Simulation summary

Q: What does MACE-MPA-0 (machine-learned potential) give for orthorhombic Pd2PtCo [Pmmm] (remark: without LO-TO splitting)?
A: The highest Γ-point phonon frequency is 203 1/cm.

Q: What does r²SCAN give for monoclinic Sn2In3PdAg2Cu4 [Pm] (+1% axial strain in the [001] direction)?
A: The V/N is 19.5 Å³/atom.

Task: estimate the r²SCAN result for tetragonal Ag5Pt3 [P4/mmm].
Answer: Hill-averaged shear modulus GH 41.92 GPa, aggregate Young's modulus Y (VRH) 114.8 GPa, energy relative to the R-3m phase 46.36 meV/atom, VRH Poisson's ratio 0.370, longitudinal wave velocity of the polycrystalline aggregate 3.779 km s⁻¹ and S-wave velocity of the polycrystalline material 1.718 km s⁻¹

Task: estimate the r²SCAN result for tetragonal ordered Mg0.4Hg0.2Zn0.4Te [I-4m2].
Answer: V/N 31.9 Å³/atom